| Formula | Space group | System | Theory | Remark | Result |
|---|---|---|---|---|---|
| SnPtS$_{2}$Se$_{2}$ | - | 2D sheet, uniaxial ΔL/L$_{0}$ = +2% along the in-plane direction orthogonal to a shortest lattice vector | rev-vdW-DF2 | - | CBM effective mass 0.50 m0 |
| Tl$_{3}$SbTe$_{3}$ | R3m | +1.5% shear deformation between [1-100] and [0001] | PET-MAD-S 1.6 (machine-learned potential) | - | total energy per atom referenced to zero strain 0.125 meV per atom; shearing stress 0.075 GPa |
| scandium gallium nitride (Sc$_{2}$GaN$_{3}$) | I4/mmm | - | DFT-PBEsol | - | lattice constant a 3.127 Å; lattice parameter c 13.15 Å; D$_{calc}$ 5.210 g/cm^3; average nearest-neighbor distance 2.152 Å |
| ordered Sc$_{0.5}$Al$_{0.5}$N | P3m1 | - | DFT-PBEsol | doubtful | CBM effective mass 0.80 m0 |
| Y$_{2}$Ni$_{2}$SiTe | R3m | in the unit cell of Y$_{2}$Pt$_{2}$SiTe | DFT-PBEsol | - | average nearest-neighbor distance 2.655 Å; ⟨d$_{NN}$⟩ (Ni site, 8-fold coordination) 2.786 Å |
| Ba3SrO4 | Pm-3m | - | DFT-PBE | - | atomic volume 20.7 A^3/atom |
| PbSiGe$_{2}$ | P3m1 | - | MACE-MPA-0 (machine-learned potential) | - | atomic volume 26.9 A^3/atom |
| half-Heusler LiMgBi | F-43m | - | DFT (r2SCAN) | - | atomic volume 26.0 A^3/atom |